[HSE06@PBE] Ba2AgSb in Fm-3m, +1% biaxial strain in the (110) plane: calculated smallest direct gap = 0.947 eV
[vdW-DF-C09] Pb3AsPO8 in R3m (remark: doubtful): hole mass (harmonic mean over directions) = 1.681 m_e
[DFT-r2SCAN] TiW4Ru5 in P4/mmm, +1.6% biaxial strain in the (001) plane: strain normal to the (001) plane = -1.620 %
[DFT-PBE] cubic Mn21C6As2 in Fm-3m: volume = 9.8 Å³ per atom
[DFT-PBE] cubic VCoSi in F-43m, ε_[001] = +3%, uniaxial (remark: doubtful): mean electronic relative permittivity = 28.83
[PET-OMAD-S (machine-learned potential)] Hg2PBr in P3m1 (remark: without LO-TO splitting): highest zone-center phonon frequency = 177 cm⁻¹
[DFT-PBEsol] monoclinic Sc2AlGaN4 in Cm: static dielectric constant = 50.9
[DFT-r2SCAN] triclinic Na2CrV3O8 in P1: net magnetic moment = 0.00 μB per atom
[DFT-PBEsol] orthorhombic AgCuRu2 in Pmmm: density of states within about 0.2 eV of the Fermi level = 1.261 states/eV per atom, mean Fermi velocity = 3.274 10⁵ m/s
[DFT (LDA)] hexagonal ordered Hf0.375Zr0.625N in P-6m2, ε_[0001] = -0.75%, uniaxial: volume = 11.4 Å³ per atom
[LAK] orthorhombic ordered Zr0.5Hf0.5Si in Pmc2_1 (remark: doubtful: it includes the strain energy of another functional's geometry): formation energy = -0.84 eV per atom
[PET-MAD-S 1.6 (machine-learned potential)] rhombohedral K4ScTaCl12 in R-3m (remark: without LO-TO splitting): highest zone-center phonon frequency = 373 cm⁻¹